Simulation summary

free-standing (101) slab of tetragonal (P42/nmc) HfO2 with 8 cation layers, 4 O removed from each face of the 45 Å² slab cell with 2 F added for each one, indexed using cell edges of 3.6, 3.6 and 5.2 Å by r²SCAN+rVV10 (remark: not checked against measurements; it may have no barrier to the lower form; only metastable) => ECoN in cation layer 7 (numbered from the side with the higher vacuum level) 6.0, ECoN in cation layer 8 (numbered from the side with the higher vacuum level) 6.9
Pca2_1 Hf0.5Zr0.5O2 (011) slab in vacuum (8 cation layers), P along c, Hf and Zr ordered on alternate planes, adsorption of 1 × (Cl⁻ on the positive side, H⁺ on the negative side) per 37 Å² by r²SCAN+rVV10 (remark: not checked against measurements) => effective coordination number in cation layer 7, counted from the positively polarized surface 6.8, effective coordination number in cation layer 8, counted from the positively polarized surface 5.3